{"compound": "CaCd₂ZnTe₄", "space_group": "I4̄", "method": "PBEsol", "bulk modulus [GPa]": 38}